Simulation summary

In2Ga2As3Sb in Cmm2 by sX-LDA => calculated electronic band gap 0.17 eV
orthorhombic Rb2PdF3Cl in Amm2, #38, same cell size and shape as K2PdF3Cl by PBEsol => calculated electronic band gap 1.44 eV
InPS in P21/m by AM05 => calculated electronic band gap 0.00 eV
rhombohedral La2CoSn in R3m, #160, (11-20) in-plane biaxial strain of +0.8% by r²SCAN => calculated electronic band gap 0.00 eV
beta-cobalt aluminide, strained +3% in shear between [001] and [110] by HSEsol => calculated electronic band gap 0.00 eV; vs experimental value: unstrained CoAl (Pm-3m): band gap = 0 eV (metallic, no gap)
rhombohedral Ba2MgCu in R3m, #160 by HISS => calculated electronic band gap 0.00 eV
rhombohedral MgSc2O in R-3m, #166 by HSE06 => calculated electronic band gap 0.00 eV
tetragonal CdHfZn in I4mm, #107 by LDA => calculated electronic band gap 0.00 eV
tetragonal NaLi2AgI4 in I-42m, #121 by HSE06 => calculated electronic band gap 4.23 eV
hexagonal ordered In0.5Ga0.5S0.5Se0.5 in P63mc, #186, strained +1.5% in shear between [1-100] and [0001] by SG4 => calculated electronic band gap 0.77 eV
orthorhombic ZrV2CN2 in Imm2, #44, same cell size and shape as ZrNb2CN2 by PBEsol+DMFT => calculated electronic band gap 0.00 eV
trigonal ZrSnSe3Te in P3m1, #156, same cell size and shape as ZrTiSe3Te by SCAN => calculated electronic band gap 0.00 eV
monoclinic K2HgBr3Cl in Cm, #8 by HSE06 => calculated electronic band gap 3.07 eV
Ag5BrI4 in I4/mmm, +2% biaxial strain in the (110) plane, other dimensions held by r²SCAN+D4 => calculated electronic band gap 1.19 eV
MnHfF6 in P-1 by HISS (remark: doubtful) => calculated electronic band gap 7.04 eV
orthorhombic GePtO4 in Cmmm, #65 by HSE06 => calculated electronic band gap 1.22 eV